DFT results

| compound | symmetry | system | theory | remark | result |
|---|---|---|---|---|---|
| 4H-SiC | - | interstitial W, 4H phase, neutral defects at a density of 1×10^20 cm^-3 | r2SCAN + T-matrix and Boltzmann transport | this method missed its lab check | average phonon-defect scattering rate at 2 THz 4.4 ns⁻¹; average phonon-defect scattering rate at 3 THz 39 ns⁻¹; average phonon-defect scattering rate at 4 THz 360 ns⁻¹; average phonon-defect scattering rate at 6 THz 340 ns⁻¹; average phonon-defect scattering rate at 8 THz 190 ns⁻¹; average phonon-defect scattering rate at 12 THz 210 ns⁻¹ |
| wurtzite ZnO | P63mc | In on Zn's site, charge +1, no free-carrier scattering, 1e20 defects/cm³ | r2SCAN + T-matrix and Boltzmann transport | this method missed its lab check on dopants that give free carriers; the defect's scattering is probably a little low; the longest shear waves are probably too slow | average phonon-defect scattering rate at 0.5 THz 0.024 ns⁻¹; average phonon-defect scattering rate at 1 THz 0.42 ns⁻¹ |
| wurtzite AlN | P63mc | As on Al's site, charge +2, no free-carrier scattering, 1e20 defects/cm³ | PBEsol (partly with r2SCAN force constants) + T-matrix and Boltzmann transport | the same calculation in r2SCAN missed its lab check on dopants that give free carriers; the defect's scattering is probably a little low | average phonon-defect scattering rate at 2 THz 0.57 ns⁻¹; average phonon-defect scattering rate at 3 THz 3.6 ns⁻¹; average phonon-defect scattering rate at 4 THz 15 ns⁻¹; average phonon-defect scattering rate at 6 THz 110 ns⁻¹; average phonon-defect scattering rate at 8 THz 77 ns⁻¹; average phonon-defect scattering rate at 12 THz 79 ns⁻¹ |
| Si-I | - | substitutional O atom, zero net charge, vacancy-interstitial-type complex with oxygen off-center, concentration 1x10^20 cm^-3 | HSE06 (partly with r2SCAN force constants) + T-matrix and Boltzmann transport | the same calculation in r2SCAN missed its lab check; from a small supercell, whose images affect the defect strongly | average phonon-defect scattering rate at 1 THz 0.93 ns⁻¹; average phonon-defect scattering rate at 1.5 THz 12 ns⁻¹; average phonon-defect scattering rate at 2 THz 270 ns⁻¹; average phonon-defect scattering rate at 3 THz 53 ns⁻¹; average phonon-defect scattering rate at 4 THz 120 ns⁻¹; average phonon-defect scattering rate at 6 THz 150 ns⁻¹ |
| zincblende Ge0.5Si0.5 | - | Ni substitutional on Si, ordered cell, neutral defect density 1e20 cm⁻³ | r2SCAN + T-matrix and Boltzmann transport | this method missed its lab check; rough, as its electronic state depends on the k-points; the real, disordered material conducts heat much less well | average phonon-defect scattering rate at 0.5 THz 2.3 ns⁻¹; average phonon-defect scattering rate at 1 THz 590 ns⁻¹; average phonon-defect scattering rate at 1.5 THz 150 ns⁻¹; average phonon-defect scattering rate at 2 THz 84 ns⁻¹; average phonon-defect scattering rate at 3 THz 100 ns⁻¹; average phonon-defect scattering rate at 4 THz 93 ns⁻¹ |
| zincblende AlP | - | H substitutional on P, charge state +2, off-center H, free-carrier scattering neglected, defect concentration 1×10²⁰ cm⁻³ | PBEsol (partly with r2SCAN force constants) + T-matrix and Boltzmann transport | the same calculation in r2SCAN missed its lab check on dopants that give free carriers; the defect's scattering is probably a little low | average phonon-defect scattering rate at 1 THz 0.76 ns⁻¹; average phonon-defect scattering rate at 1.5 THz 4.6 ns⁻¹; average phonon-defect scattering rate at 2 THz 20 ns⁻¹; average phonon-defect scattering rate at 3 THz 160 ns⁻¹; average phonon-defect scattering rate at 4 THz 120 ns⁻¹; average phonon-defect scattering rate at 6 THz 130 ns⁻¹ |
| alpha-Al2O3 | - | Sb substitutional on Al, defect conc. 1E20/cm³, charge 0 | r2SCAN + T-matrix and Boltzmann transport | this method missed its lab check | average phonon-defect scattering rate at 2 THz 2.2 ns⁻¹; average phonon-defect scattering rate at 3 THz 29 ns⁻¹; average phonon-defect scattering rate at 4 THz 440 ns⁻¹; average phonon-defect scattering rate at 6 THz 120 ns⁻¹; average phonon-defect scattering rate at 8 THz 140 ns⁻¹; average phonon-defect scattering rate at 12 THz 200 ns⁻¹ |
| zincblende InP | F-43m | H substitutional on P, zero net charge, vacancy-interstitial-type complex with hydrogen off-center, concentration 1x10^20 cm^-3 | r2SCAN + T-matrix and Boltzmann transport | this method missed its lab check | average phonon-defect scattering rate at 0.5 THz 0.16 ns⁻¹; average phonon-defect scattering rate at 1 THz 4.7 ns⁻¹; average phonon-defect scattering rate at 1.5 THz 76 ns⁻¹; average phonon-defect scattering rate at 2 THz 59 ns⁻¹; average phonon-defect scattering rate at 3 THz 70 ns⁻¹ |
| monoclinic Ga2O3 | - | Y substitutional on Ga, Ga(oct) site, charge state 0, [defect] = 1 × 10²⁰ cm⁻³ | HSE06 (partly with r2SCAN force constants) + T-matrix and Boltzmann transport | the same calculation in r2SCAN missed its lab check | average phonon-defect scattering rate at 1.5 THz 1.6 ns⁻¹; average phonon-defect scattering rate at 2 THz 9.6 ns⁻¹; average phonon-defect scattering rate at 3 THz 67 ns⁻¹; average phonon-defect scattering rate at 4 THz 70 ns⁻¹; average phonon-defect scattering rate at 6 THz 46 ns⁻¹ |
| diamond (C) | - | interstitial B, N_defect = 1e20 cm^-3, charge state +1, free-carrier scattering omitted | PBEsol (partly with r2SCAN force constants) + T-matrix and Boltzmann transport | the same calculation in r2SCAN missed its lab check on dopants that give free carriers; from a small supercell, whose images affect the defect strongly | average phonon-defect scattering rate at 4 THz 5.4 ns⁻¹; average phonon-defect scattering rate at 6 THz 68 ns⁻¹; average phonon-defect scattering rate at 8 THz 330 ns⁻¹; average phonon-defect scattering rate at 12 THz 250 ns⁻¹; average phonon-defect scattering rate at 16 THz 160 ns⁻¹; average phonon-defect scattering rate at 24 THz 98 ns⁻¹ |
| zincblende BAs | - | interstitial Li, N_defect = 1e20 cm^-3, charge state +1, free-carrier scattering omitted | PBEsol (partly with r2SCAN force constants) + T-matrix and Boltzmann transport | the same calculation in r2SCAN missed its lab check on dopants that give free carriers | average phonon-defect scattering rate at 1.5 THz 0.037 ns⁻¹; average phonon-defect scattering rate at 2 THz 0.13 ns⁻¹; average phonon-defect scattering rate at 3 THz 0.92 ns⁻¹; average phonon-defect scattering rate at 4 THz 8.1 ns⁻¹; average phonon-defect scattering rate at 6 THz 35 ns⁻¹; average phonon-defect scattering rate at 8 THz 40 ns⁻¹ |
| zinc-blende AlAs | F-43m | N on As's site, neutral, 1e20 defects/cm³ | PBEsol (partly with r2SCAN force constants) + T-matrix and Boltzmann transport | the same calculation in r2SCAN missed its lab check | average phonon-defect scattering rate at 0.5 THz 0.017 ns⁻¹; average phonon-defect scattering rate at 1 THz 0.34 ns⁻¹; average phonon-defect scattering rate at 1.5 THz 2.6 ns⁻¹; average phonon-defect scattering rate at 2 THz 13 ns⁻¹; average phonon-defect scattering rate at 3 THz 98 ns⁻¹; average phonon-defect scattering rate at 4 THz 140 ns⁻¹ |
| zincblende GaAs | - | Sc substitutional on Ga, defect conc. 1E20/cm³, charge 0 | HSE06 (partly with r2SCAN force constants) + T-matrix and Boltzmann transport | the same calculation in r2SCAN missed its lab check; from a small supercell, whose images affect the defect strongly | average phonon-defect scattering rate at 0.5 THz 0.072 ns⁻¹; average phonon-defect scattering rate at 1 THz 1.5 ns⁻¹; average phonon-defect scattering rate at 1.5 THz 15 ns⁻¹; average phonon-defect scattering rate at 2 THz 87 ns⁻¹; average phonon-defect scattering rate at 3 THz 34 ns⁻¹; average phonon-defect scattering rate at 4 THz 2.9 ns⁻¹ |
| GaInZnO4 | R3m | H substitutional on O, 1 × 10²⁰ cm⁻³ defects of charge +1 on oxygen sites surrounded by 1 Ga and 3 Zn, ordered structural model, phonon scattering by carriers ignored | r2SCAN + T-matrix and Boltzmann transport | this method missed its lab check on dopants that give free carriers; the defect's scattering is probably a little low; the real, disordered material conducts heat much less well | average phonon-defect scattering rate at 0.5 THz 0.012 ns⁻¹; average phonon-defect scattering rate at 1 THz 0.20 ns⁻¹; average phonon-defect scattering rate at 1.5 THz 1.4 ns⁻¹; average phonon-defect scattering rate at 2 THz 14 ns⁻¹; average phonon-defect scattering rate at 3 THz 69 ns⁻¹; average phonon-defect scattering rate at 4 THz 55 ns⁻¹ |
| diamond-cubic Ge | Fd-3m | substitutional Y atom, charge state -1, off-center Y, free-carrier scattering neglected, defect concentration 1×10²⁰ cm⁻³ | r2SCAN + T-matrix and Boltzmann transport | this method missed its lab check on dopants that give free carriers; rough, as an atom is too loosely held to be harmonic | average phonon-defect scattering rate at 0.5 THz 0.44 ns⁻¹; average phonon-defect scattering rate at 1 THz 300 ns⁻¹; average phonon-defect scattering rate at 1.5 THz 42 ns⁻¹; average phonon-defect scattering rate at 2 THz 130 ns⁻¹; average phonon-defect scattering rate at 3 THz 110 ns⁻¹; average phonon-defect scattering rate at 4 THz 79 ns⁻¹ |
| cubic BP | - | interstitial Cr, defect conc. 1E20/cm³, charge 0 | r2SCAN + T-matrix and Boltzmann transport | this method missed its lab check | average phonon-defect scattering rate at 1.5 THz 0.13 ns⁻¹; average phonon-defect scattering rate at 2 THz 0.43 ns⁻¹; average phonon-defect scattering rate at 3 THz 2.4 ns⁻¹; average phonon-defect scattering rate at 4 THz 9.3 ns⁻¹; average phonon-defect scattering rate at 6 THz 110 ns⁻¹; average phonon-defect scattering rate at 8 THz 230 ns⁻¹ |
| β-Si3N4 | - | Be substitutional on Si, N_defect = 1e20 cm^-3, charge state -2, free-carrier scattering omitted | r2SCAN + T-matrix and Boltzmann transport | this method missed its lab check on dopants that give free carriers; the defect's scattering is probably a little low; the change in the bonds probably reaches beyond the atoms calculated; this method makes the pure crystal's conductivity far too high | average phonon-defect scattering rate at 2 THz 0.13 ns⁻¹; average phonon-defect scattering rate at 3 THz 0.99 ns⁻¹; average phonon-defect scattering rate at 4 THz 1.6 ns⁻¹; average phonon-defect scattering rate at 6 THz 12 ns⁻¹; average phonon-defect scattering rate at 8 THz 40 ns⁻¹; average phonon-defect scattering rate at 12 THz 65 ns⁻¹ |
| wurtzite GaN | P63mc | Nb on Ga's site, charge +2, no free-carrier scattering, 1e20 defects/cm³ | HSE06 (partly with r2SCAN force constants) + T-matrix and Boltzmann transport | the same calculation in r2SCAN missed its lab check on dopants that give free carriers; the defect's scattering is probably a little low; from a small supercell, whose images affect the defect strongly | average phonon-defect scattering rate at 1 THz 0.055 ns⁻¹; average phonon-defect scattering rate at 1.5 THz 0.28 ns⁻¹; average phonon-defect scattering rate at 2 THz 0.88 ns⁻¹; average phonon-defect scattering rate at 3 THz 4.6 ns⁻¹; average phonon-defect scattering rate at 4 THz 24 ns⁻¹; average phonon-defect scattering rate at 6 THz 34 ns⁻¹ |